Within r²SCAN+rVV10, the reaction Ru(dmbd)(CO)3 → Ru(dmbd)(CO)2* + CO (Ru(dmbd)(CO)3 = tricarbonyl(2,3-dimethylbutadiene)ruthenium) on F-terminated amorphous HfO2 (6.7 F nm⁻²) (slab cell with a surface area of 1.19 nm²) (remark: not checked against measurements; one patch of a glass that a learned potential made; the slab has a lower form) is found to have a reaction energy (from the separated reactants to the adsorbed products) of -0.20 eV, a reaction energy (from the separated reactants to the separated products) of 0.38 eV and a desorption energy of the gaseous product of 0.58 eV.